Computed values

| crystal | space group | case | theory | remark | ΔE$_{f}$ [eV] |
|---|---|---|---|---|---|
| Cu (copper) | Fm$\bar{3}$m | neutral H in an interstitial position, 27-atom host supercell, chemical potentials taken from the elemental phases | DFT (LDA) | doubtful: it includes the strain energy of another functional's geometry | -0.09 |
| defect chalcopyrite In$_{2}$HgTe$_{4}$ | - | neutral In vacancy defect (site 1 of 2), 35-atom host supercell, chemical potentials taken from the elemental phases | DFT-PBEsol | - | 2.46 |
| θ-Ga$_{2}$Cu | - | neutral Ga self-interstitial, 24-atom host supercell, Ga-rich regime | DFT-PBE | doubtful: it includes the strain energy of another functional's geometry | 2.09 |
| ordered Hf$_{0.2}$Zr$_{0.8}$O$_{2}$ | I4/m | neutral Hf on the Zr site, 45-atom host supercell, chemical potentials taken from the elemental phases | DFT-PBE | doubtful | -0.06 |
| WNbS2Se2 | P3m1 | neutral S-on-Se antisite (next to 3 Nb), 24-atom cell, from the pure elements | PBE+D3(BJ) | - | -0.56 |
| Si6C5Ge | Cm | neutral Si-on-C antisite (site 5 of 5), 24-atom cell, from the pure elements | PET-OMat-S (machine-learned potential) | - | 3.00 |
| ordered Si$_{0.5}$Ge$_{0.5}$ | P2$_{1}$ | neutral Ge vacancy defect (site 5 of 8), 32-atom host supercell, Ge-rich regime | DFT-r2SCAN | doubtful | 3.19 |
| CsCaH$_{3}$ (caesium calcium hydride) | R$\bar{3}$m | neutral H vacancy defect, (111) biaxial strain ε = -1% (indexed on the ordered crystal's axes), 45 atoms per cell, elemental reference states | MACE-MPA-0 (machine-learned potential) | - | 0.59 |
| ordered GaTe$_{0.5}$Se$_{0.5}$ | P3m1 | neutral Se vacancy defect (site 3 of 4), 48-atom host supercell, chemical potentials taken from the elemental phases | PBE+D3(BJ) | - | 3.11 |
| ordered Na$_{0.5}$Li$_{0.5}$CuO$_{2}$ | P$\bar{1}$ | neutral Cu vacancy defect (site 1 of 2), 24-atom host supercell, chemical potentials taken from the elemental phases | DFT-PBE | - | 4.58 |
| D019 YAl3 | P63/mmc | neutral Al interstitial, 24-atom cell, Al-rich | DFT (LDA) | doubtful: it includes the strain energy of another functional's geometry | 3.20 |
| InTi$_{2}$N | P6$_{3}$/mmc | neutral Ti vacancy defect, 32-atom host supercell, chemical potentials taken from the elemental phases | DFT (LDA) | - | 3.23 |
| anti-Th3P4-type La$_{4}$Sb$_{3}$ | - | neutral B in an interstitial position, 28-atom host supercell, La-rich regime | MACE-MPA-0 (machine-learned potential) | - | 1.62 |
| Ruddlesden–Popper dipotassium nickel tetrafluoride | - | neutral Ni vacancy defect, 28-atom host supercell, chemical potentials taken from the elemental phases | DFT-PBE | doubtful | 2.49 |
| In$_{2}$Sc$_{2}$YN$_{5}$ | R3m | neutral N vacancy defect (next to 6 Sc), 30-atom host supercell, chemical potentials taken from the elemental phases | PET-MAD-S 1.6 (machine-learned potential) | - | 4.14 |
| Ni$_{2}$Pd$_{3}$PtSi$_{3}$ | Amm2 | neutral Ni vacancy defect, 36-atom host supercell, chemical potentials taken from the elemental phases | MACE-MPA-0 (machine-learned potential) | - | 1.15 |
| Nb$_{2}$CAs MAX phase | P6$_{3}$/mmc | neutral Nb vacancy defect, 32-atom host supercell, chemical potentials taken from the elemental phases | PET-OMat-S (machine-learned potential) | - | 3.15 |
| ordered AlP$_{0.25}$As$_{0.75}$ | Amm2 | neutral H in an interstitial position, 32-atom host supercell, chemical potentials taken from the elemental phases | DFT-PBE | - | 1.85 |
| ordered Ge$_{0.25}$Si$_{0.75}$O$_{2}$ | P2/m | neutral O vacancy defect (site 2 of 4), 48-atom host supercell, chemical potentials taken from the elemental phases | DFT-PBE | - | 3.96 |
| MoCrN$_{2}$ | Pmm2 | neutral Cr on the Mo site, 32-atom host supercell, chemical potentials taken from the elemental phases | DFT-PBEsol | - | -0.41 |
| α-tungstia | P4/nmm | neutral Cu in an interstitial position, 32-atom host supercell, O-rich regime | DFT-PBEsol | - | 1.51 |
| Si$_{2}$CGe | Pm | neutral Ge vacancy defect (site 2 of 2), 32-atom host supercell, chemical potentials taken from the elemental phases | DFT-r2SCAN | doubtful: it includes the strain energy of another functional's geometry | 2.83 |
| AuInO2 | R-3m | neutral Au interstitial, 28-atom cell, from the pure elements | DFT (LDA) | doubtful: it includes the strain energy of another functional's geometry | 2.11 |
| ZrHfO4 | I-4m2 | neutral Zr vacancy, 30-atom cell, from the pure elements | DFT-PBEsol | - | 18.00 |
| Ge$_{4}$Si$_{3}$C | R3m | neutral Si on the C site, 32-atom host supercell, chemical potentials taken from the elemental phases | DFT (LDA) | doubtful: it includes the strain energy of another functional's geometry | -3.22 |
| Zn$_{2}$Cd$_{4}$S$_{5}$Se | P1 | neutral S vacancy defect (site 3 of 5), 24-atom host supercell, chemical potentials taken from the elemental phases | DFT-PBE | - | 2.35 |
| ordered CdS$_{0.4}$Se$_{0.2}$Te$_{0.4}$ | Cm | neutral Te vacancy defect (site 1 of 2), 30-atom host supercell, chemical potentials taken from the elemental phases | DFT (LDA) | - | 2.09 |
| FeSr$_{2}$H$_{6}$ | Fm$\bar{3}$m | neutral Fe vacancy defect, 36-atom host supercell, chemical potentials taken from the elemental phases | r²SCAN+rVV10 | doubtful: it includes the strain energy of another functional's geometry | 4.53 |
| Co$_{4}$NbTi | F$\bar{4}$3m | neutral Ti vacancy defect, 24-atom host supercell, chemical potentials taken from the elemental phases | PET-OMat-S (machine-learned potential) | - | 2.82 |
| rock salt indium mononitride | Fm$\bar{3}$m | neutral In vacancy defect, 32-atom host supercell, In-rich regime | DFT-PBEsol | - | 3.93 |
| AlInScN$_{3}$ | P3m1 | neutral N self-interstitial, 24-atom host supercell, chemical potentials taken from the elemental phases | MACE-MPA-0 (machine-learned potential) | - | 2.64 |
| BP (boron monophosphide) | Imm2 | neutral Li in an interstitial position, -1.2% biaxial (110) strain, 32-atom supercell, B-rich conditions | DFT-PBEsol | doubtful | 1.92 |